Simulation summary

crystal; symmetry; system; functional; remark; result
c-silicon; -; substitutional Au next to the Li interstitial, charge -1, spin 1/2, about C1 symmetry, nucleus: Si with 4 Si at 2.33 to 2.36 Å, 5.92 Å from the atom with the most spin; PBEsol on HSE06 geometries; -; Voronoi spin population of the atom 0.025 electrons
(-111) surface of monoclinic HfO₂, originally clean, then Cl-substituted (O replaced by 2 Cl, 3.1 per nm²); -; recoil ejection of Hf from the surface, kick along the outward normal to the Hf atom, which has 5 Hf-O and 1 Hf-Cl bonds to the surface and lies 2.63 Å below the highest atom, 1.31 nm² cell at 0 K; r²SCAN+rVV10 on r²SCAN geometries; not checked against measurements; single-point removal energy of neutral Hf with no geometry optimization 24.07 eV
amorphous oxide of Ga and Zn in the atomic ratio 1:2; -; "Ga atom (bonded to 4 O; 3.58 Å from the defect) at interstitial H (charge -1; as H on metal; nearest metals Zn at 1.6 Å, Zn at 1.7 Å, Ga at 2.7 Å, Zn at 3.0 Å and Ga at 3.5 Å)"; r2SCAN; "not checked against measurements; a learned potential made the glass; usually not the lowest form at this charge; includes a lasting rearrangement of the glass; without the cell's charged background, about 0.2 eV higher per unit of positive charge; with the core hole its sign may differ"; "initial-state Ga 1s core-level binding energy shift relative to the Ga average in the defect-free film 0.28 eV; initial-state contribution to the Ga 1s binding energy shift, referenced to the same atom with no defect present 0.04 eV"
amorphous InGaZnO_x (In/Ga/Zn molar ratio 3/1/1); -; "In atom (neighbours O at 2.07, 2.14, 2.15, 2.19 and 2.34 Å; nearest metal In at 3.29 Å; 2.66 Å from the defect) at an O vacancy (charge +2; the missing O was bonded to 4 In; nearest metals In at 2.2 Å, In at 2.6 Å, In at 2.7 Å, In at 3.1 Å and In at 3.6 Å)"; HSE06 ΔSCF on r²SCAN geometries; "not checked against measurements; a learned potential made the glass; without the cell's charged background, about 0.2 eV higher per unit of positive charge"; In 3d XPS binding energy shift vs. the mean over In atoms in the defect-free film 0.46 eV
a regular Si-O bond near the interface of SiO2 on GaN(1-100); -; 1.3 Å into the amorphous SiO2 from interface 1, total charge 0, reaction: Si-O + H2O → Si-OH + H-O; HISS; "one path at one site in one model; the bonds that change differ from those named; may include a change elsewhere in the stack; not checked against measurements"; "forward reaction barrier 2.26 eV; energy of the transition state relative to the final state 2.87 eV; energy change of the reaction (products minus reactants) -0.60 eV"
borophosphosilicate glass with a 3:2:14 molar ratio of boron to phosphorus to silicon (model composition Si₂₈B₆P₄O₇₅); -; reaction B-O + CH3OH → B-OCH3 + H-O of one molecule with one B-O bond, at one 1.36 Å bond picked as typical, with the attacked B bonded to 3 O, and the leaving O to 1 B and 1 Si at an angle of 124° to the bond, at the transition state; r²SCAN+rVV10; the glass is a bond-switching model; "attacked-B Bader charge 2.43 e; Bader effective charge of the departing O atom -1.50 e; q_Bader(O of the molecule) -1.33 e; QTAIM charge of the transferred H atom 0.63 e"
defect complex V_In + 2 H near the heterointerface of an amorphous HfO₂ film on amorphous In₂O₃; -; 0.8 Å into the amorphous In2O3 from interface 1; HSE06; one site in one model; "total spin moment in charge state 0 1 μB; largest Hirshfeld-projected spin on any one atom, an O atom, charge state 0 0.69 μB"
gaseous InHI; -; name: hydridoiodoindium; binary-encounter-Bethe (BEB) theory on G0W0 levels//ωB97X-D3(BJ); not checked against measurements; "Maxwell-averaged electron ionisation rate coefficient ⟨σv⟩ at Te = 2 eV 8.1e-16 m³/s; Maxwell-averaged electron ionisation rate coefficient ⟨σv⟩ at Te = 3 eV 5.1e-15 m³/s; Maxwell-averaged electron ionisation rate coefficient ⟨σv⟩ at Te = 5 eV 2.5e-14 m³/s; Maxwell-averaged electron ionisation rate coefficient ⟨σv⟩ at Te = 10 eV 1e-13 m³/s"
perovskite SrZrO₃ supercell of 8 formula units with 1 Zr replaced by Y and 1 H added interstitially; -; lowest arrangement found, stress-free, space group P1, pseudocubic axes a ≤ b ≤ c; r²SCAN+rVV10; not checked against measurements; "cell length a 4.096 Å; lattice parameter b 4.123 Å; lattice parameter c 4.156 Å; V/Z 70.19 Å³; mean interoctahedral B–X–B bond angle 153.7 °; maximum angular distortion of the unit cell from 90° 0.6 °"
SiH₃CH₃* dissociation into SiH₂CH₃* and H* on Si-terminated CoSi₂(111) with 5.4 preadsorbed Co atoms per nm²; -; 1.12 nm² cell; rev-vdW-DF2; the saddle has no imaginary mode on a rigid slab; "d(Si–H) at the transition state for the bond being cleaved 2.18 Å; net charge on the adsorbate at the saddle point (Bader partitioning) -0.04 e; ZPE correction to the forward barrier -0.01 eV"
an interstitial O2 molecule in amorphous In-Zn oxide (In:Zn = 1:1); -; at a site beside a void where it rests at charge 0 as a triplet O2 molecule, with O bonded to no metal, and O bonded to In at 2.41 Å, In at 2.62 Å, Fermi level at the conduction band minimum, against O2 gas; r2SCAN; "a learned potential made the glass; not checked against measurements, and a related check on crystals missed; without dispersion; one site in one model"; "E_f (q = 0) 0.81 eV; E_f (q = -1) 0.27 eV"
bare Ru(0001); -; band of the antisymmetric W-C stretch of C bonded to O and W (one mode per cell) at the reacting site after the step W(CO)6 → W(CO)5* + CO*, 1.0 nm² cell; rev-vdW-DF2; the product may have lower forms; ⟨d⟩ of the stretching bonds 2.042 Å
bare buckled-dimer Ge(100)-p(2×2) surface; -; "band of the antisymmetric C-H stretch of CH3 bonded to N (the lower in wavenumber of 2 such; one mode per cell) at the reacting site after the step Hf(NEtMe)4 → Hf(NEtMe)3* + NEtMe*, 1.3 nm² cell"; r²SCAN+rVV10; "not checked against measurements; the product may have lower forms"; surface-normal component of the infrared intensity per cell 0.3 km/mol
a 5-atom Pd cluster on Rh(111); -; lowest form found, unreacted with the surface; PBEsol; the same calculation in r2SCAN+rVV10 missed its lab check; "Eb/n relative to isolated adatoms (positive = attractive) 0.42 eV; energy per metal atom referenced to the bulk phase of the metal 0.31 eV; average binding energy per atom of the supported cluster, free-atom reference (positive = bound) 4.14 eV; reaction energy for dissociation into adsorbed fragments of 3 and 2 atoms 0.93 eV"
cobalt monosilicide; P2₁3; P on Si's site near Si on Co's site; RPBE; "not checked against measurements; may not be converged with the cell's size"; formation energy referenced to P substituting for Co -0.59 eV
amorphous InGaZnO4; -; "Ga atom (bonded to 4 O; 2.88 Å from the defect) at an O vacancy with one H 2.7 Å away (charge -1; as H on metal; the missing O was bonded to 1 In and 2 Zn; the metals nearest to the vacant site are Zn at 1.2 Å, Zn at 1.8 Å, In at 2.3 Å, Ga at 2.9 Å and Ga at 2.9 Å)"; HSE06 on r²SCAN geometries; "such values missed their lab check; a learned potential made the glass; metals trap two of the electrons, and in HSE06 such forms are almost never as stable as charge +1"; ⁷¹Ga NMR quadrupolar coupling parameter C_Q 18.7 MHz